Calculated properties

[transition-state theory on r²SCAN+rVV10 with PBEsol's prefactor] Ag adatom on Mo(100) (remark: this method missed its lab check on barriers; the slab's magnetism may be an artefact): adatom hop rate per path along the second-easiest diffusion direction at 25 °C = 12000 s⁻¹, adatom hop rate per path along the second-easiest diffusion direction at 100 °C = 550000 s⁻¹, adatom hop rate per path along the second-easiest diffusion direction at 250 °C = 4.2e+07 s⁻¹, adatom hop rate per path along the second-easiest diffusion direction at 400 °C = 4.6e+08 s⁻¹
[transition-state theory on r²SCAN+rVV10] single Na adatom on Si(100)-(2×1), with one OH and one H on each dimer, and every OH on the same side of the row (remark: this method missed its lab check on barriers; may depend on the cell and k-mesh): adatom hop rate per path along the second-easiest diffusion direction at 25 °C = 0.0015 s⁻¹, adatom hop rate per path along the second-easiest diffusion direction at 100 °C = 1.8 s⁻¹, adatom hop rate per path along the second-easiest diffusion direction at 250 °C = 5500 s⁻¹, adatom hop rate per path along the second-easiest diffusion direction at 400 °C = 480000 s⁻¹
[transition-state theory on r²SCAN+rVV10 with PBEsol's prefactor] a single V adatom on Rh(110) (remark: this method missed its lab check on barriers; the adatom is metastable, as it's lower once it enters or rearranges the surface; functionals disagree on its spin; the slab's magnetism may be an artefact): adatom hop rate per path along the second-easiest diffusion direction at 25 °C = 3.1e-09 s⁻¹, adatom hop rate per path along the second-easiest diffusion direction at 100 °C = 4.3e-05 s⁻¹, adatom hop rate per path along the second-easiest diffusion direction at 250 °C = 2.3 s⁻¹, adatom hop rate per path along the second-easiest diffusion direction at 400 °C = 950 s⁻¹
[transition-state theory on PBEsol with r²SCAN+rVV10's prefactor] a single W adatom on Cu(110) under 3% of biaxial tension (remark: not checked against measurements; the adatom is metastable, as it's lower once it enters or rearranges the surface; functionals disagree on its spin): adatom hop rate per path along the second-easiest diffusion direction at 25 °C = 1.3e-21 s⁻¹, adatom hop rate per path along the second-easiest diffusion direction at 100 °C = 5.9e-15 s⁻¹, adatom hop rate per path along the second-easiest diffusion direction at 250 °C = 2.4e-07 s⁻¹, adatom hop rate per path along the second-easiest diffusion direction at 400 °C = 0.0040 s⁻¹
[transition-state theory on r²SCAN+rVV10] a single In adatom on bare NiAl(110) (remark: this method missed its lab check on barriers; a lower route may have been missed): adatom hop rate per path along the second-easiest diffusion direction at 25 °C = 450000 s⁻¹, adatom hop rate per path along the second-easiest diffusion direction at 100 °C = 8.6e+06 s⁻¹, adatom hop rate per path along the second-easiest diffusion direction at 250 °C = 2.5e+08 s⁻¹, adatom hop rate per path along the second-easiest diffusion direction at 400 °C = 1.6e+09 s⁻¹
[transition-state theory on PBEsol with r²SCAN+rVV10's prefactor] a single Si adatom on bare GaAs(110) (remark: the same calculation in r2SCAN+rVV10 missed its lab check on barriers; the adatom is metastable, as it's lower once it enters or rearranges the surface): adatom hop rate per path along the second-easiest diffusion direction at 25 °C = 0.00089 s⁻¹, adatom hop rate per path along the second-easiest diffusion direction at 100 °C = 1.3 s⁻¹, adatom hop rate per path along the second-easiest diffusion direction at 250 °C = 5200 s⁻¹, adatom hop rate per path along the second-easiest diffusion direction at 400 °C = 520000 s⁻¹
[transition-state theory on r²SCAN+rVV10] one S atom adsorbed on bare NiSi(010) (Pnma, b < a and b < c) (remark: this method missed its lab check on barriers; probably depends on the cell's size; the thin slab distorts; the surface is metastable, as it has a lower form): adatom hop rate per path along the second-easiest diffusion direction at 25 °C = 3.2e-14 s⁻¹, adatom hop rate per path along the second-easiest diffusion direction at 100 °C = 6e-09 s⁻¹, adatom hop rate per path along the second-easiest diffusion direction at 250 °C = 0.0061 s⁻¹, adatom hop rate per path along the second-easiest diffusion direction at 400 °C = 13 s⁻¹
[transition-state theory on rev-vdW-DF2 with r²SCAN+rVV10's prefactor] single S adatom on clean InP(110) (remark: the same calculation in r2SCAN+rVV10 missed its lab check on barriers; probably depends on the cell's size): adatom hop rate per path along the second-easiest diffusion direction at 25 °C = 0.051 s⁻¹, adatom hop rate per path along the second-easiest diffusion direction at 100 °C = 31 s⁻¹, adatom hop rate per path along the second-easiest diffusion direction at 250 °C = 48000 s⁻¹, adatom hop rate per path along the second-easiest diffusion direction at 400 °C = 2.8e+06 s⁻¹
[transition-state theory on RPBE with PBEsol's prefactor] single Cu adatom on the Al(111) surface whose outermost layer is one-quarter Co (remark: not checked against measurements; the adatom is partly embedded, or the surface buckles under it; the clean slab's structure differs between functionals; the added element's arrangement is assumed): adatom hop rate per path along the second-easiest diffusion direction at 25 °C = 2.7e-15 s⁻¹, adatom hop rate per path along the second-easiest diffusion direction at 100 °C = 7.8e-10 s⁻¹, adatom hop rate per path along the second-easiest diffusion direction at 250 °C = 0.0013 s⁻¹, adatom hop rate per path along the second-easiest diffusion direction at 400 °C = 3.7 s⁻¹